DFT results

Within r2SCAN, FeMo(SO4)3 (space group P21/c) is found to have a calculated band gap of 0.23 eV.